Calculated properties

| crystal | symmetry | case | functional | remark | result |
|---|---|---|---|---|---|
| amorphous indium gallium zinc oxide with an atomic ratio of In:Ga:Zn = 10:1:1 | - | O atom (bonded to 3 In and 1 Zn at 2.00 to 2.21 Å), defect-free, melt-quenched sample 5 | LAK on r2SCAN geometries | such values missed their lab check; a learned potential made the glass | ¹⁷O QCC (C_Q) -1.67 MHz |
| IrO2 | P42/mnm | Si diffusion via vacancies, substituting for Ir, as a complex with a vacant Ir site | r2SCAN | - | Bader charge of Si in the lowest-energy configuration 3.29 e; Si magnetic moment in the lowest-energy configuration 0 μ_B; ground-state relaxation volume -11.7 Å^3; shortest Si-O distance in the lowest-energy state 1.83 Å |
| cubic Y2O3 | - | vacancy–Hf complex (VO–HfY), ground-state structure at each charge state q | HSE06 | not checked against measurements | relaxation volume (charge state +1, electron reservoir at the VBM) -6.3 Å^3; defect relaxation volume in charge state +1 at EF = E_CBM -1.6 Å^3; biaxial strain coefficient of the defect formation energy ((001) plane, tensile positive), lowest value over all orientations, charge state +1, Fermi energy at the valence-band edge 54 meV/%; largest (most positive) strain derivative of the formation energy among defect orientations, (001) biaxial tension, charge state +1, Fermi level at the valence band maximum 65 meV/%; strain derivative of the defect formation energy for uniaxial stress along [110] (tensile strain positive), charge state +1, EF at the VBM, minimum over defect orientations 0 meV/%; formation energy change per unit tensile strain under [110] uniaxial stress, highest value over orientations, q = +1, EF at the valence band maximum 44 meV/% |
| rutile SnO2 | P42/mnm | N on O's site next to Zn on Sn's site, charge 0, spin 1/2, about C1 symmetry, nucleus: Sn with 5 O at 2.02 to 2.11 Å and 1 N at 2.16 Å, 2.16 Å from the atom with the most spin | DD-PBE0 on HSE06 geometries | - | N↑ − N↓ in the atom's Voronoi cell -0.004 electrons |
| Ga-Zn-O in the amorphous phase (Ga:Zn at. ratio 1:1) | - | O atom (of a hydroxyl; neighbours Zn at 1.92 Å (which has 3 O), Zn at 1.96 Å (4 O), Zn at 2.38 Å (6 O); H at 0.977 Å; 0.98 Å from the defect) at interstitial H (charge -1; as a hydroxyl; nearest metals Zn at 2.4 Å, Zn at 2.5 Å, Ga at 2.6 Å, Ga at 2.7 Å and Zn at 2.7 Å) | LAK ΔSCF on r2SCAN geometries | a learned potential made the glass; metals trap two of the electrons; includes a lasting rearrangement of the glass; without the cell's charged background, about 0.2 eV higher per unit of positive charge | O 1s binding energy relative to the average for oxygen in the defect-free film 0.23 eV |
| wurtzite AlN | P63mc | S on N's site next to Zr on Al's site, charge 0, spin 1, about C3v symmetry, nucleus: Zr with 4 N at 2.12 to 2.46 Å and 1 S at 2.43 Å, part of the defect and with the most spin | PBEsol on HSE06 geometries | not checked against measurements | CQ(⁹¹Zr) -8.35 MHz |
| the reaction Ni(CH2CHCH2)(Cp)* → Ni(CH2CHCH2)* + (Cp)* on Ni-terminated δ-Ni2Si(100) (axes b < a < c) precovered with 2.9 N(CH3)2 per nm² | - | 1.05 nm² cell | optB88-vdW//rev-vdW-DF2 | the same calculation in rev-vdW-DF2 missed its lab check on clean surfaces' barriers; the layer rearranges into a higher form than its reference, and a lower one may exist; an adsorbate's ring lies on the surface, and has nearly left its metal; the barrier may be too high, as the path starts above the reactants' lowest state | activation energy from the adsorbed reactant 0.99 eV |
| fluorinated (111) surface of cubic bixbyite In2O3, 3.4 F atoms/nm² | - | ligand transfer F* + HBr → Br* + HF, which hands Br to a top In atom (originally bonded to 3 O and 3 F), 1.78 nm² supercell | rev-vdW-DF2//r2SCAN+rVV10 | r2SCAN+rVV10 missed its lab check on barriers; a barrierless path may exist; the reagent may bind far more strongly at the surface's O | forward activation barrier starting from the adsorbed reactant 0.42 eV |
| Pd2Si | P-62m | Al substituting for Si (AlSi), most stable of the symmetry-inequivalent sites | PBEsol on r2SCAN geometries | not checked against measurements | heat of solution of aluminum (references: bulk Al and bulk Si) -0.22 eV |
| alpha-GaN | - | Be–Al complex (BeGa–AlGa), charge 0, Cs symmetry, local vibrational mode: the 3rd highest of 8, in a phonon gap | HSE06 at r2SCAN's lattice | its lab check passed, but had no case like this | harmonic wavenumber ν̃ 453 cm⁻¹ |
| amorphous indium gallium zinc oxide with an atomic ratio of In:Ga:Zn = 2:1:3 | - | mean spectrum of 8 random O atoms, quenched sample no. 2, free of defects, convolved with a 1 eV broadening function, energies calibrated on the observed peak of ZnO | r2SCAN with half a core hole | such values missed their lab check; a learned potential made the glass | E_onset (O K-edge, σ = 0.25 Mb) 531.85 eV; absorption-weighted mean photon energy ⟨E⟩ at the O K edge from 528 to 548 eV 538.65 eV; energy of the 1st of 2 peaks in the oxygen K-edge X-ray absorption spectrum 534.9 eV; hν at the 2nd of 2 O K-edge absorption maxima 537.9 eV |
| N dangling bond (two Si back-bonds) carrying added F in the interface region of Si3N4 on polar GaN | - | interface 2, GaN (000-1) (N face)/amorphous Si3N4, d = 1.8 Å into the Si3N4 | HISS | one site in one model; a metastable level in HSE06; a lower structure may be missing; the passivant doesn't stay bonded at the defect; the defect moves or rebonds away from this site; the carrier is trapped on other atoms nearby; the same calculation in HSE06 missed its lab check | E(+1/-1) − EV, with EV of GaN 1.08 eV |
| OH adsorbate on RuSi(110) in the CsCl structure, terminated by both Ru and Si, carrying 12.3 preadsorbed Si per nm² | - | supercell area of 0.97 nm² | rev-vdW-DF2 | - | Bader net charge Q_ads -0.87 e; Δφ on adsorption -0.55 eV; highest harmonic wavenumber of the adsorbate 3574 cm⁻¹ |
| (001) surface of monoclinic HfO2, hydroxylated with 7.6 bridging OH per nm² | - | reaction O-H* + O-Sn(NMe2)3* → (O)2Sn(NMe2)2* + HNMe2 (later ligand exchange; following O-H* + Sn(NMe2)4 → O-Sn(NMe2)3* + HNMe2; the grafted Sn is bonded to two O and one OH of the surface), cell area 1.06 nm² | r2SCAN+rVV10 | charges from the smooth valence density | atoms-in-molecules (Bader) charge on the reacting oxygen in the activated complex -1.35 e; atoms-in-molecules (Bader) charge on the reacting hydrogen in the activated complex 0.61 e; atoms-in-molecules (Bader) charge on the reacting tin in the activated complex 2.32 e; atoms-in-molecules (Bader) charge on the reacting nitrogen in the activated complex -1.25 e |
| monoclinic Ga2O3 | - | Be–Be complex (BeGa–BeGa), charge -1, spin 1/2, on the Ga site with 4 O at a mean 1.84 Å and the Ga site with 4 O at a mean 1.84 Å, about Cs symmetry, nucleus: O with 3 Ga at 1.84 to 1.94 Å, 2.64 Å from the atom with the most spin | HSE06 | - | ¹⁷O principal hyperfine coupling constant (smallest in magnitude) -3.99 MHz; ¹⁷O HFC principal value Aii (second largest in magnitude) -4.05 MHz; principal component of A(¹⁷O) with the largest absolute value -35.5 MHz; core-polarization contribution to the ¹⁷O isotropic hyperfine coupling constant 8.64 MHz |
| a single Co adatom on Ag(111) under 1.5% of biaxial compression | - | - | PBEsol | not checked against measurements | Ed (hopping, easiest direction) 0.067 eV |
| diffusion of the interstitial N along the (101) twin boundary in MnP-type NiSi | - | - | r2SCAN | not checked against measurements; a path might leave an antisite behind; some host atoms leave their sites in the lowest form | migration energy barrier in the [010] direction 1.55 eV; migration barrier along the easiest direction, referenced to bulk 0.67 eV; migration barrier in the easiest direction minus the bulk's, plus the segregation energy -0.97 eV |
| SiH3CH3* dissociation to CH3* and SiH3* on the silicon-terminated hexagonal MoSi2(10-11) surface | - | - | harmonic transition-state theory on RPBE//rev-vdW-DF2 | - | log10(k_rev/s⁻¹) at 300 °C, per site at unit coverages -7.7; log10 of the reaction probability per incident gas molecule at 300 °C -21.7 |
| TiSi | Pnma | Pt diffusion via vacancies, replacing silicon, paired with a silicon vacancy, with b < c < a | optB86b-vdW on r2SCAN geometries | not checked against measurements; an upper bound; activation energies built on it missed their lab check | diffusion barrier along [010] 2.97 eV; upper bound on the barrier to 3D long-range migration, Em 3.01 eV; highest saddle-point energy for solute jumps, relative to the most stable solute–vacancy pair 0.62 eV |
| Hf-doped layered hexagonal Al0.75Sc0.25N with charge-compensating cation vacancies (Hf on 6.25%, vacancies on 2.08% of cation sites), layers held flat | - | epitaxially strained to the (0001) plane of the wurtzite phase at 0% biaxial strain, single Al32Sc12Hf3N48 SQS | PBEsol | not checked against measurements | a-axis lattice parameter 3.282 Å; cell parameter c 4.471 Å |
| In-Ga-O in the amorphous phase (In:Ga at. ratio 1:1) | - | O atom (neighbours Ga at 1.83 Å (which has 4 O), In at 2.08 Å (5 O), In at 2.22 Å (6 O)), quenched sample no. 5, free of defects, convolved with a 1 eV broadening function, energies calibrated on the observed peak of ZnO | LAK with a full core hole on r2SCAN geometries | such values missed their lab check; a learned potential made the glass | E_onset (O K-edge, σ = 0.25 Mb) 531.64 eV; absorption-weighted mean photon energy ⟨E⟩ at the O K edge from 528 to 548 eV 538.48 eV; energy of the 1st of 4 peaks in the oxygen K-edge X-ray absorption spectrum 533.0 eV; hν at the 2nd of 4 O K-edge absorption maxima 536.5 eV; hν at O K-edge XAS peak 3 of 4 539.3 eV; 4th peak energy in O K-XANES (of 4 peaks) 542.9 eV |
| Ru(0001) slab with an ordered (2×2) overlayer of O adatoms in threefold hcp positions (¼ monolayer) | - | Cr atom (bonded to 6 C, and to 3 Ru of the surface) of intact adsorbed Cr(CO)6, surface coverage 0.99 nm⁻² | r2SCAN+rVV10 | at best metastable, as a reacted form is lower | shortest Cr–C bond 1.90 Å; longest Cr–C bond 1.97 Å; adsorbate–surface Cr–Ru bond length 2.73 Å; height above the topmost non-hydrogen atom of the adsorbate-free surface 1.3 Å |
| Si_C near the SiO2/4H-SiC heterointerface, model 3 with both polar faces | - | 6.4 Å deep in 4H-SiC from interface 1, SiO2 on the (0001) Si face, 4-fold Si-coordinated site | HSE06 | one site in one model; this method missed its lab check | ε(+1/0) − E_VBM, 4H-SiC 0.36 eV; +1/0 transition level below the CBM of 4H-SiC 2.77 eV; (+1/0) charge transition level above the VBM of amorphous SiO2 2.79 eV; Ec − E(+1/0), amorphous SiO2 4.68 eV |
| amorphous SiO2 with 4.1 OH per nm² | - | band of the O-H stretch of hydrogen-bonded OH bonded to Mo and Si (one mode per cell) at the reacting site before the step O-H* + O-MoOCl3* → (O)2MoOCl2* + HCl (earlier: MoOCl4 binds at O-H and loses Cl as HCl), 1.5 nm² cell | rev-vdW-DF2 | such values missed their lab check in r2SCAN+rVV10; one small patch, and a learned potential made the glass | band position (harmonic approximation) 3332 cm⁻¹ |
| SiH(CH3)3(a) → Si(CH3)3(a) + H(a) on the Ni(111) facet | - | - | rev-vdW-DF2 | this method missed its lab check; the path may rise further; it probably has a faster way to split; only an estimate, as no saddle converged | activation energy from the adsorbed reactant 0.25 eV; transition-state energy referenced to the vapor-phase reactant -0.16 eV |
| Ga-Zn-O in the amorphous phase (Ga:Zn at. ratio 2:1) | - | O atom (neighbours Ga at 1.83 Å (which has 4 O), Zn at 1.89 Å (3 O), Zn at 2.06 Å (4 O); 3.32 Å from the defect) at an O vacancy (charge 0; the missing O was bonded to 2 Ga and 1 Zn; nearest metals Ga at 1.2 Å, Ga at 1.5 Å, Zn at 2.7 Å, Ga at 3.5 Å and Zn at 3.6 Å) | r2SCAN | not checked against measurements; a learned potential made the glass; includes a lasting rearrangement of the glass; with the core hole its sign may differ | initial-state O 1s core-level binding energy shift relative to the O average in the defect-free film -0.42 eV; initial-state chemical shift of the O 1s XPS binding energy from the same atom's defect-free value 0.36 eV |
| Ta | Im-3m | cadmium impurity atoms dissolved | PBEsol on r2SCAN geometries | the same calculation in r2SCAN missed its lab check on differences between solutes | activation energy for vacancy-mediated diffusion at equilibrium, referenced to the most stable site 3.91 eV |
| amorphous indium gallium zinc oxide with an atomic ratio of In:Ga:Zn = 4:1:1 | - | O atom (bonded to 3 In; 3.95 Å from the defect) at interstitial H (charge -1; as H on metal; nearest metals Zn at 1.7 Å, In at 1.8 Å, Ga at 2.8 Å, In at 3.3 Å and In at 3.4 Å) | r2SCAN | not checked against measurements; a learned potential made the glass; usually not the lowest form at this charge; without the cell's charged background, about 0.2 eV higher per unit of positive charge; with the core hole its sign may differ | initial-state O 1s core-level binding energy shift relative to the O average in the defect-free film -0.05 eV; initial-state chemical shift of the O 1s XPS binding energy from the same atom's defect-free value 0.03 eV |
| cyclo[CHCHCHCHCHCHCHCH] adsorbate on the Al/Cu-terminated (001) surface of CuAl in its η2 phase (axis setting b < c < a) | - | - | detailed balance with unit sticking on optB88-vdW//rev-vdW-DF2 | the same calculation in rev-vdW-DF2 missed its lab check on binding energies | log10 of the rate constant for desorption in s⁻¹ at 200 °C -8.8; log10 of the rate constant for desorption in s⁻¹ at 300 °C -4.2; log10 of the rate constant for desorption in s⁻¹ at 400 °C -1.0 |
| sinoite (Si2N2O) | - | P–P complex (PSi–PSi), charge -1, spin 1/2, about C1 symmetry, nucleus: Si with 1 O at 1.63 Å and 3 N at 1.70 to 1.74 Å, 3.8 Å from the atom with the most spin | HSE06 | this charge is never the stable one; the isotropic part lacks core polarization | isotropic hyperfine interaction with the ²⁹Si nucleus -3.92 MHz; axial component b of the ²⁹Si hyperfine tensor (A∥ = a + 2b) -0.53 MHz |
| Cl diffusion along the Σ9 (114)[1-10] symmetric tilt grain boundary in bcc Mo | - | - | PBEsol | the same calculation in r2SCAN missed its lab check | energy barrier for migration along [1-10] of the pair formed by Cl on a Mo site and a Mo vacancy 1.28 eV; energy barrier for migration along [22-1] of the pair formed by Cl on a Mo site and a Mo vacancy 1.52 eV; Cl interstitial(cy) migration barrier along [1-10] 1.23 eV; Cl interstitial(cy) migration barrier along [22-1] 3.24 eV |
| gas-phase protolysis Al(CH3CH(CH3)O)(CH3)2 + CH3C(O)OH → Al(CH3CH(CH3)O)(CH3C(O)O)(CH3) + CH4 | - | - | transition-state theory with Eckart tunneling on r2SCAN-D4//ωB97X-D3(BJ) | the same calculation in ωB97M-V missed its lab check on rates; overstated, as the saddle lies below the reactants | log10 k at 100 °C (high-pressure limit, k in cm³ molecule⁻¹ s⁻¹) -9.5; log10 k at 200 °C (high-pressure limit, k in cm³ molecule⁻¹ s⁻¹) -9.4; log10 k at 300 °C (high-pressure limit, k in cm³ molecule⁻¹ s⁻¹) -9.4; log10 k at 400 °C (high-pressure limit, k in cm³ molecule⁻¹ s⁻¹) -9.7 |